{"formula": "Pd₃In₂", "sg": "P3̄m1, trigonal", "xc": "PBEsol", "density ρ [g/cm3]": 9.862, "mean NN distance [angstrom]": 2.696, "unit-cell parameter a [angstrom]": 4.429, "c [angstrom]": 5.442, "first-shell ⟨d⟩ at the Pd site [angstrom]": 2.814}
{"formula": "ZnCu₂Ag", "sg": "P4/mmm, tetragonal", "xc": "PBEsol", "density ρ [g/cm3]": 9.433, "mean NN distance [angstrom]": 2.642, "unit-cell parameter a [angstrom]": 3.788, "c [angstrom]": 3.685, "mean distance between the zinc site and the 12 closest atoms [angstrom]": 2.654}
{"formula": "HfRhSn", "sg": "Pnma", "xc": "r2SCAN", "density ρ [g/cm3]": 11.57, "mean NN distance [angstrom]": 2.710, "unit-cell parameter a [angstrom]": 6.854, "unit cell dimension b [angstrom]": 4.257, "c [angstrom]": 7.875, "mean distance between the tin site and the 9 closest atoms [angstrom]": 2.854}
{"formula": "Cu₄Ag₃In₃Sn₂", "sg": "R3m, rhombohedral", "xc": "PBEsol", "density ρ [g/cm3]": 8.304, "mean NN distance [angstrom]": 2.596, "unit-cell parameter a [angstrom]": 4.386, "c [angstrom]": 41.76, "mean distance between the copper site and the 8 closest atoms [angstrom]": 2.664}